[ωB97M-V//r2SCAN+rVV10] amorphous ZrF4, reaction ZrH2* + 2 F* → Zr vacancy + ZrH2F2(g) at a top Zr atom (originally bonded to 6 F), 1.39 nm² cell (remark: not checked against measurements; one site of one small amorphous model): etch product desorption energy = 3.26 eV
[rev-vdW-DF2//r2SCAN+rVV10] beta-ZrF4 (100), reaction Zr(CH3COO)2* + 2 F* → Zr vacancy + ZrF2(CH3COO)2(g) at a top Zr atom (originally bonded to 6 F), 1.54 nm^2 surface supercell (remark: not checked against measurements): etch product desorption energy = 3.63 eV
[HSE06-D3(BJ)//r2SCAN+rVV10] SnF4(001) surface, reaction Sn(tfac)* + 3 F* → Sn vacancy + SnF3(tfac)(g) (tfac = trifluoroacetylacetonate) at a top Sn atom (originally bonded to 6 F), 1.65 nm^2 surface supercell (remark: not checked against measurements): etch product desorption energy = 3.93 eV
[RPBE//r2SCAN+rVV10] sixfold-coordinated site on GaF3(01-12), reaction Ga(NMe2)* + 2 F* → Ga vacancy + GaF2(NMe2)(g) at a top Ga atom (originally bonded to 6 F), 2.01 nm^2 surface supercell (remark: not checked against measurements; a state may be metastable): etch product desorption energy = 1.45 eV
[r2SCAN+rVV10] sixfold-coordinated site on ScF3(100), reaction Sc(PMe3)* + 3 F* → Sc vacancy + ScF3(PMe3)(g) at a top Sc atom (originally bonded to 6 F), 1.62 nm^2 surface supercell (remark: not checked against measurements; a state may be metastable; includes a rearrangement of the surface; the vacancy's form may be peculiar to r2SCAN+rVV10): etch product desorption energy = 4.44 eV
[RPBE//r2SCAN+rVV10] α-AlF3(01-12) with one added AlF3 unit, reaction Al(tfac)3* → Al(tfac)3(g) (tfac = trifluoroacetylacetonate) at the added Al atom (originally bonded to 5 F), 1.92 nm² cell (remark: not checked against measurements; a state may be metastable): etch product desorption energy = -0.25 eV
[r2SCAN+rVV10] BaF2(111) surface, reaction BaH* + F* → Ba vacancy + BaHF(g) at a top Ba atom (originally bonded to 7 F), 1.48 nm^2 surface supercell (remark: not checked against measurements): etch product desorption energy = 5.87 eV
[HSE06-D3(BJ)//r2SCAN+rVV10] MnCl2(10-14) surface, reaction MnI2* → Mn vacancy + MnI2(g) at a top Mn atom (originally bonded to 5 Cl), 1.58 nm^2 surface supercell (remark: not checked against measurements): etch product desorption energy = 3.14 eV
[rev-vdW-DF2//r2SCAN+rVV10] MgF2(110) surface, reaction Mg(NH2)2* → Mg vacancy + Mg(NH2)2(g) at a top Mg atom (originally bonded to 5 F), 1.58 nm^2 surface supercell (remark: not checked against measurements; a state may be metastable): etch product desorption energy = 4.48 eV
[ωB97M-V//r2SCAN+rVV10] CuCl(110) surface, reaction Cu(NMe3)2* + Cl* → Cu vacancy + CuCl(NMe3)2(g) at a top Cu atom (originally bonded to 3 Cl), 1.60 nm^2 surface supercell (remark: not checked against measurements; the whole slab distorted, so it may not be the real surface): etch product desorption energy = 2.23 eV
[HSE06-D3(BJ)//r2SCAN+rVV10] five-coordinate site of CrF3(01-12), reaction CrCl3* → Cr vacancy + CrCl3(g) at a top Cr atom (originally bonded to 5 F), 1.27 nm^2 surface supercell (remark: not checked against measurements; a state may be metastable; includes a rearrangement of the surface): etch product desorption energy = 4.06 eV
[rev-vdW-DF2//r2SCAN+rVV10] NiCl2(10-14) surface, reaction Ni(acnac)* + Cl* → Ni vacancy + NiCl(acnac)(g) (acnac = 4-iminopent-2-en-2-olate) at a top Ni atom (originally bonded to 5 Cl), 1.44 nm^2 surface supercell (remark: not checked against measurements; another spin state is close in energy): etch product desorption energy = 2.45 eV
[r2SCAN+rVV10] LaCl3(10-10) surface, reaction La(Me2amd)* + 2 Cl* → La vacancy + LaCl2(Me2amd)(g) (Me2amd = N,N'-dimethylacetamidinate) at a top La atom (originally bonded to 8 Cl), 1.96 nm^2 surface supercell (remark: not checked against measurements): etch product desorption energy = 4.56 eV
[r2SCAN+rVV10] bare CoO(100) surface, reaction Co(CH3COO)2* + 2 H* (on O) → Co vacancy holding 2 H + Co(CH3COO)2(g) at a top Co atom (originally bonded to 5 O), 1.42 nm^2 surface supercell (remark: not checked against measurements; a structure isn't fully relaxed; another spin state is close in energy): etch product desorption energy = 3.41 eV
[rev-vdW-DF2//r2SCAN+rVV10] fluorinated α-Al2O3 (0001) surface with an F coverage of 10.2 nm⁻², reaction Al(N2H4)2* + 3 F* → Al vacancy + AlF3(N2H4)2(g) at a top Al atom (originally bonded to 3 F and 3 O), reconstructed surface, 1.37 nm² cell (remark: not checked against measurements; a state may be metastable; the surface has many rebuilt forms, and lower ones may exist): etch product desorption energy = 5.32 eV
[rev-vdW-DF2//r2SCAN+rVV10] fluorinated anatase TiO2(101) with an F coverage of 10.3 nm⁻², reaction TiI2* + 2 F* → Ti vacancy + TiF2I2(g) at a top Ti atom (originally bonded to 4 O and 2 F), 1.16 nm^2 surface supercell (remark: not checked against measurements; a state may be metastable): etch product desorption energy = 2.71 eV